{"compound": "K2P3", "space_group": "Fddd", "method": "r2SCAN+rVV10 shifted to the HSE06 gap", "direct-transition absorption coefficient α(589 nm) [per μm]": 25}
{"compound": "orthorhombic Li2MgHgF8", "space_group": "Cmmm", "method": "r2SCAN meta-GGA", "Hg-site Vzz [×10²¹ V/m²]": 12.2, "mercury electric field gradient (EFG) asymmetry parameter": 0.98, "Hg NQCC (absolute value) [MHz]": 114, "highest NQR transition frequency for Hg [MHz]": 65.5}
{"compound": "rhombohedral Mn2Te2S", "space_group": "R-3m", "method": "r2SCAN + SOC", "orbital moment per Mn atom (M ∥ c) [μ_B]": 0.035, "orbital moment per Te atom (M ∥ c) [μ_B]": 0.040, "orbital moment per S atom (M ∥ c) [μ_B]": 0.003, "mL(Mn) with spins along the a direction [μ_B]": 0.036, "mL(Te) with spins along the a direction [μ_B]": 0.052, "mL(S) with spins along the a direction [μ_B]": 0.001}
{"compound": "MgAl1.75V0.25O4", "space_group": "Fd-3m", "system": "randomly mixed alloy", "method": "r2SCAN+U", "heat of mixing [meV/atom]": 6.6, "alloy interaction parameter [eV per shared site]": 0.210, "net spin magnetic moment per atom [μB per atom]": 0.00, "calculated density [g/cm³]": 3.66, "relative volume deviation from Vegard's law [%]": 0.1}
{"compound": "orthorhombic AuGa", "space_group": "Pnma", "system": "recoil-free γ-ray resonance absorption by gold-197", "method": "r2SCAN meta-GGA", "quadrupole splitting (QS) at the Au site [mm/s]": -1.09, "Au-site Vzz [×10²¹ V/m²]": -9.45, "gold electric field gradient (EFG) asymmetry parameter": 0.75}
{"compound": "rhombohedral GaGeS", "space_group": "R-3m", "method": "HSE06 + SOC", "intrinsic a-axis conductivity normalised by the relaxation time τ at 300 K [×10¹⁸ per Ω m s]": 4.3e-06, "intrinsic σ/τ along c at 300 K [×10¹⁸ per Ω m s]": 2e-06}
{"compound": "Bi12GeO20 (100) [I23] covered by GaN (100) [F-43m]", "method": "r2SCAN+rVV10 with HSE06 band edges", "remark": "this method missed its lab check", "Ec(GaN) - Ec(Bi12GeO20) [eV]": 0.19}
{"compound": "monoclinic CuSi2P3", "space_group": "Cc", "system": "point defect Cu_Si, crystallographic site 4a located at 0.01, 0.25, 0.5", "method": "DD-RSH-CAM", "trap level Et − Ev (0/-) [eV]": 0.05, "trap depth Ec − Et (0/-) [eV]": 0.87}
{"compound": "orthorhombic ordered Mg0.25Cd0.75O", "space_group": "Pmmm", "system": "point defect Cd_Mg, optimal growth conditions for forming the defect", "method": "r2SCAN with HSE06 band edges", "remark": "Its formation energy is below zero at every Fermi level, so either the crystal takes up this defect in bulk, or a competing phase that would limit it isn't listed", "E_form (EF at midgap) [eV]": -0.55}
{"compound": "tetragonal Sr2ZnGe2OS6", "space_group": "P-421m", "system": "free carriers (electrons)", "method": "HSE06 + SOC", "Seebeck coefficient at 600 K and a carrier concentration of 1e+21 cm⁻³ [uV/K]": -48}
{"compound": "Sc2RhIrIn4", "space_group": "Amm2", "system": "193Ir Mössbauer spectrum", "method": "r2SCAN meta-GGA", "quadrupole splitting (QS) at the Ir site [mm/s]": 2.16, "Ir-site Vzz [×10²¹ V/m²]": 12.2, "iridium electric field gradient (EFG) asymmetry parameter": 0.97}
{"compound": "monoclinic Ba2GeAs2", "space_group": "P21/c", "method": "r2SCAN + SOC", "remark": "The undoped crystal's own electrons and holes change the coefficient by 10 μV/K or more up to 10¹⁸ per cm³ at 600 K and up to 10¹⁹ at 900 K, and the second set's often at heavier doping and lower temperature too. Those values, of which some even have their sign reversed, hang on the gap, and on giving electrons and holes the same relaxation time. r2SCAN usually makes a gap too narrow. HSE06 gives these bands a gap of 0.91 eV", "σ/τ (undoped, 300 K) [×10¹⁸ per Ω m s]": 5.8e-06}
{"compound": "orthorhombic barium metasilicate", "system": "point defect Fe_Si", "method": "r2SCAN with HSE06 band edges", "trap level Et − Ev (2+/+) [eV]": 0.61}
{"compound": "trigonal W3MoTe6Se2", "space_group": "P3m1", "method": "r2SCAN + SOC", "remark": "The undoped crystal's own electrons and holes change the coefficient by 10 μV/K or more up to 10¹⁹ per cm³ at 300 K, up to 10¹⁹ at 600 K and up to 10²⁰ at 900 K, and the second set's often at heavier doping and lower temperature too. Those values, of which some even have their sign reversed, hang on the gap, and on giving electrons and holes the same relaxation time. r2SCAN usually makes a gap too narrow. HSE06 gives these bands a gap of 0.30 eV", "intrinsic c-axis thermopower at 300 K [uV/K]": 351}
{"compound": "a-SbSe (atomic ratio Sb:Se = 31:69)", "method": "r2SCAN with HSE06's shift", "theoretical optical gap E_opt from Tauc extrapolation [eV]": 1.506, "n(1550 nm)": 3.016}
{"compound": "ScPt2Zn2Ga2", "space_group": "R-3m", "method": "r2SCAN meta-GGA", "Pt-site Vzz [×10²¹ V/m²]": 7.70, "platinum electric field gradient (EFG) asymmetry parameter": 0.00}
{"compound": "hexagonal CrCoGe", "space_group": "P63/mmc", "method": "r2SCAN + SOC", "orbital moment per Cr atom (M ∥ c) [μ_B]": -0.001, "mL(Cr) with spins along the a direction [μ_B]": -0.004}
{"compound": "monoclinic Tl3BS3", "space_group": "P21/m", "system": "point defect B_i", "method": "r2SCAN with HSE06 band edges", "remark": "further charges may be stable", "trap level Et − Ev (3+/+) [eV]": 0.80, "trap depth Ec − Et (3+/+) [eV]": 0.95, "trap level Et − Ev (+/0) [eV]": 1.13, "trap depth Ec − Et (+/0) [eV]": 0.62, "trap level Et − Ev (0/-) [eV]": 1.36, "trap depth Ec − Et (0/-) [eV]": 0.40}
{"compound": "orthorhombic Sc6Mg2Fe", "space_group": "Amm2", "method": "r2SCAN + SOC", "magnetocrystalline anisotropy constant [MJ/m³]": 0.044, "magnetocrystalline anisotropy (MCA) [meV per magnetic atom]": 0.057}
{"compound": "orthorhombic Hf3O3N2", "space_group": "Cmcm", "system": "point defect C_O, 4c position, (x, y, z) = (0, 0.75, 0.25), growth chemical potentials minimizing the defect's E_form", "method": "r2SCAN with HSE06 band edges", "remark": "further charges may be stable", "E_form (EF at midgap) [eV]": 2.70}
{"compound": "MnRu2", "space_group": "C2/m", "method": "r2SCAN + SOC", "magnetocrystalline anisotropy constant [MJ/m³]": 1.88, "magnetocrystalline anisotropy (MCA) [meV per magnetic atom]": 0.48}
{"compound": "V2MoO8", "space_group": "C2/m", "method": "HSE06 + SOC", "σ/τ in the direction of maximum conductivity at zero doping and T = 600 K [×10¹⁸ per Ω m s]": 0.012, "σ/τ in the direction of maximum conductivity at zero doping and T = 900 K [×10¹⁸ per Ω m s]": 0.27, "intrinsic conductivity per relaxation time σ/τ at 600 K along the second most conductive axis [×10¹⁸ per Ω m s]": 0.010, "intrinsic conductivity per relaxation time σ/τ at 900 K along the second most conductive axis [×10¹⁸ per Ω m s]": 0.23, "undoped σ/τ along the least conducting axis at 600 K [×10¹⁸ per Ω m s]": 2.7e-05, "undoped σ/τ along the least conducting axis at 900 K [×10¹⁸ per Ω m s]": 0.00072}
{"compound": "KTlOsCl6", "space_group": "C2", "method": "r2SCAN+rVV10", "hole effective mass mh* at 2° from [001] [m0]": 2.3, "effective mass of holes at 2° to the bc-plane normal [m0]": 46, "hole effective mass along b [m0]": 50}
{"compound": "Mg3Nb2O8", "space_group": "Cmce", "system": "Nb on Mg's site, site 4a at 0 0 0, in the growth that favours it most", "method": "r2SCAN with HSE06 band edges", "E_form (EF at midgap) [eV]": 0.51}